Computed values

We ran LAK + Boltzmann transport with a constant mean free path on FeB-type NiY (r2SCAN-relaxed structure, b < c < a) (remark: the same calculation in r2SCAN missed its lab check; a component's sign depends on the scattering that is assumed; so anisotropic that a polycrystal's value can lie far from the mean) and found that its ordinary Hall effect (OHE) coefficient in a weak a-axis magnetic field at 295 K (negative for electrons) is -0.326 ×10⁻¹⁰ m³/C, its ordinary Hall effect (OHE) coefficient in a weak b-axis magnetic field at 295 K (negative for electrons) is -0.825 ×10⁻¹⁰ m³/C, its low-field ordinary Hall coeff. (295 K, B ∥ c, n-type negative) is 1.55 ×10⁻¹⁰ m³/C and its direction-averaged ordinary low-field Hall coefficient RH at 295 K (negative for electrons) is 0.135 ×10⁻¹⁰ m³/C.
We ran HSE06 + Boltzmann transport with a constant mean free path on LuAuAl intermetallic (space group P-62m) (r²SCAN geometry) (remark: the same calculation in r2SCAN missed its lab check; so anisotropic that a polycrystal's value can lie far from the mean) and found that its ordinary Hall effect (OHE) coefficient in a weak a-axis magnetic field at 295 K (negative for electrons) is 1.92 ×10⁻¹⁰ m³/C, its low-field ordinary Hall coeff. (295 K, B ∥ c, n-type negative) is 9.93 ×10⁻¹⁰ m³/C and its direction-averaged ordinary low-field Hall coefficient RH at 295 K (negative for electrons) is 4.59 ×10⁻¹⁰ m³/C.
When magnesium nickel phosphide (MgNi2P) (space group Pnma) (r2SCAN-optimized geometry, lattice parameters a > b > c) is calculated with PBEsol + Boltzmann transport with a constant mean free path (remark: the same calculation in r2SCAN missed its lab check; a component's sign depends on the scattering that is assumed; so anisotropic that a polycrystal's value can lie far from the mean), the ordinary Hall effect (OHE) coefficient in a weak a-axis magnetic field at 295 K (negative for electrons) is 1.69 ×10⁻¹⁰ m³/C, the ordinary Hall effect (OHE) coefficient in a weak b-axis magnetic field at 295 K (negative for electrons) is 1.83 ×10⁻¹⁰ m³/C, the low-field ordinary Hall coeff. (295 K, B ∥ c, n-type negative) is -2.45 ×10⁻¹⁰ m³/C and the direction-averaged ordinary low-field Hall coefficient RH at 295 K (negative for electrons) is 0.358 ×10⁻¹⁰ m³/C.
We ran LAK + Boltzmann transport with a constant relaxation time on Li2AuBi intermetallic (space group F-43m) (r²SCAN geometry) (remark: the same calculation in r2SCAN missed its lab check on Hall coefficients for a constant mean free path; the lattice has imaginary phonons at 295 K in one or more functionals) and found that its ordinary low-field Hall coefficient RH at 295 K (negative for electrons) is -9.78 ×10⁻¹⁰ m³/C.
We ran r2SCAN + spin-orbit coupling + Boltzmann transport with a constant relaxation time on LaMgGa (space group P-62m) (r2SCAN structure) (remark: the same calculation in r2SCAN missed its lab check on Hall coefficients for a constant mean free path; so anisotropic that a polycrystal's value can lie far from the mean) and found that its ordinary Hall effect (OHE) coefficient in a weak a-axis magnetic field at 295 K (negative for electrons) is -106 ×10⁻¹⁰ m³/C, its low-field ordinary Hall coeff. (295 K, B ∥ c, n-type negative) is 167 ×10⁻¹⁰ m³/C and its direction-averaged ordinary low-field Hall coefficient RH at 295 K (negative for electrons) is -15.3 ×10⁻¹⁰ m³/C.
When scandium rhodium silicide (ScRhSi2) (space group Pnma) (r2SCAN-relaxed structure, b < a < c) is calculated with r2SCAN + spin-orbit coupling + Boltzmann transport with a constant mean free path (remark: the same calculation in r2SCAN missed its lab check; may not be converged; so anisotropic that a polycrystal's value can lie far from the mean), the ordinary Hall effect (OHE) coefficient in a weak a-axis magnetic field at 295 K (negative for electrons) is -9.35 ×10⁻¹⁰ m³/C, the ordinary Hall effect (OHE) coefficient in a weak b-axis magnetic field at 295 K (negative for electrons) is -0.713 ×10⁻¹⁰ m³/C, the low-field ordinary Hall coeff. (295 K, B ∥ c, n-type negative) is 11.8 ×10⁻¹⁰ m³/C and the direction-averaged ordinary low-field Hall coefficient RH at 295 K (negative for electrons) is 0.577 ×10⁻¹⁰ m³/C.
We ran HSE06 + Boltzmann transport with a constant relaxation time on epsilon-H2Hf (r²SCAN geometry) (remark: the same calculation in r2SCAN missed its lab check on Hall coefficients for a constant mean free path) and found that its ordinary Hall effect (OHE) coefficient in a weak a-axis magnetic field at 295 K (negative for electrons) is -5.75 ×10⁻¹⁰ m³/C, its low-field ordinary Hall coeff. (295 K, B ∥ c, n-type negative) is -11.3 ×10⁻¹⁰ m³/C and its direction-averaged ordinary low-field Hall coefficient RH at 295 K (negative for electrons) is -7.61 ×10⁻¹⁰ m³/C.
When YNiGa intermetallic (space group Pnma) (r2SCAN-relaxed structure, b < a < c) is calculated with HSE06 + Boltzmann transport with a constant relaxation time (remark: the same calculation in r2SCAN missed its lab check on Hall coefficients for a constant mean free path; a component's sign depends on the scattering that is assumed), the ordinary Hall effect (OHE) coefficient in a weak a-axis magnetic field at 295 K (negative for electrons) is -0.397 ×10⁻¹⁰ m³/C, the ordinary Hall effect (OHE) coefficient in a weak b-axis magnetic field at 295 K (negative for electrons) is -6.31 ×10⁻¹⁰ m³/C, the low-field ordinary Hall coeff. (295 K, B ∥ c, n-type negative) is 0.628 ×10⁻¹⁰ m³/C and the direction-averaged ordinary low-field Hall coefficient RH at 295 K (negative for electrons) is -2.03 ×10⁻¹⁰ m³/C.
When Sc5Re2C7 (space group Cmmm) (r2SCAN structure, axes c < a < b) is calculated with LAK + Boltzmann transport with a constant mean free path (remark: the same calculation in r2SCAN missed its lab check; a component's sign depends on the scattering that is assumed; so anisotropic that a polycrystal's value can lie far from the mean), the ordinary Hall effect (OHE) coefficient in a weak a-axis magnetic field at 295 K (negative for electrons) is 5.50 ×10⁻¹⁰ m³/C, the ordinary Hall effect (OHE) coefficient in a weak b-axis magnetic field at 295 K (negative for electrons) is -3.77 ×10⁻¹⁰ m³/C, the low-field ordinary Hall coeff. (295 K, B ∥ c, n-type negative) is 13.9 ×10⁻¹⁰ m³/C and the direction-averaged ordinary low-field Hall coefficient RH at 295 K (negative for electrons) is 5.20 ×10⁻¹⁰ m³/C.
When niobium oxide (NbO) (space group Pm-3m) (r²SCAN geometry) is calculated with r2SCAN + spin-orbit coupling + Boltzmann transport with a constant relaxation time (remark: the same calculation in r2SCAN missed its lab check on Hall coefficients for a constant mean free path; the mean Hall coefficient's sign depends on the scattering that is assumed), the ordinary low-field Hall coefficient RH at 295 K (negative for electrons) is 0.170 ×10⁻¹⁰ m³/C.
We ran r2SCAN + Boltzmann transport with electron-phonon scattering on NaTl-type LiZn (remark: this method missed its lab check on Hall coefficients for a constant mean free path) and found that its ordinary low-field Hall coefficient RH at 295 K (negative for electrons) is 1.10 ×10⁻¹⁰ m³/C and its lattice-scattering-limited Hall mobility at 295 K is 15 cm²/(V s).
We ran LAK + Boltzmann transport with a constant mean free path on Ti3Rh2In3 intermetallic (space group P-62m) (r²SCAN geometry) (remark: the same calculation in r2SCAN missed its lab check; a component's sign depends on the scattering that is assumed; so anisotropic that a polycrystal's value can lie far from the mean) and found that its ordinary Hall effect (OHE) coefficient in a weak a-axis magnetic field at 295 K (negative for electrons) is -1.62 ×10⁻¹⁰ m³/C, its low-field ordinary Hall coeff. (295 K, B ∥ c, n-type negative) is -28.6 ×10⁻¹⁰ m³/C and its direction-averaged ordinary low-field Hall coefficient RH at 295 K (negative for electrons) is -10.6 ×10⁻¹⁰ m³/C.
We ran r2SCAN + Boltzmann transport with a constant mean free path on lutetium copper germanide (Lu3Cu4Ge4) (space group Immm) (relaxed using the r2SCAN functional, a the shortest axis and c the longest) (remark: this method missed its lab check; a component's sign depends on the scattering that is assumed; so anisotropic that a polycrystal's value can lie far from the mean) and found that its ordinary Hall effect (OHE) coefficient in a weak a-axis magnetic field at 295 K (negative for electrons) is 4.92 ×10⁻¹⁰ m³/C, its ordinary Hall effect (OHE) coefficient in a weak b-axis magnetic field at 295 K (negative for electrons) is 4.71 ×10⁻¹⁰ m³/C, its low-field ordinary Hall coeff. (295 K, B ∥ c, n-type negative) is 10.7 ×10⁻¹⁰ m³/C and its direction-averaged ordinary low-field Hall coefficient RH at 295 K (negative for electrons) is 6.76 ×10⁻¹⁰ m³/C.
We ran HSE06 + Boltzmann transport with a constant relaxation time on SrSn intermetallic (space group Cmcm) (r2SCAN-relaxed structure, c < a < b) (remark: the same calculation in r2SCAN missed its lab check on Hall coefficients for a constant mean free path; the mean Hall coefficient's sign depends on the scattering that is assumed; so anisotropic that a polycrystal's value can lie far from the mean) and found that its ordinary Hall effect (OHE) coefficient in a weak a-axis magnetic field at 295 K (negative for electrons) is -9.57 ×10⁻¹⁰ m³/C, its ordinary Hall effect (OHE) coefficient in a weak b-axis magnetic field at 295 K (negative for electrons) is 15.9 ×10⁻¹⁰ m³/C, its low-field ordinary Hall coeff. (295 K, B ∥ c, n-type negative) is 2.92 ×10⁻¹⁰ m³/C and its direction-averaged ordinary low-field Hall coefficient RH at 295 K (negative for electrons) is 3.07 ×10⁻¹⁰ m³/C.
We ran RPBE + Boltzmann transport with electron-phonon scattering on CsCl-type LiTl (remark: the same calculation in r2SCAN missed its lab check on Hall coefficients for a constant mean free path; may not be converged; the phonons aren't converged) and found that its ordinary low-field Hall coefficient RH at 295 K (negative for electrons) is -0.060 ×10⁻¹⁰ m³/C and its lattice-scattering-limited Hall mobility at 295 K is 0.47 cm²/(V s).
We ran r2SCAN + spin-orbit coupling + Boltzmann transport with a constant relaxation time on L21 Ag2InLa (r²SCAN geometry) (remark: the same calculation in r2SCAN missed its lab check on Hall coefficients for a constant mean free path; the lattice has imaginary phonons at 295 K in one or more functionals) and found that its ordinary low-field Hall coefficient RH at 295 K (negative for electrons) is -0.031 ×10⁻¹⁰ m³/C.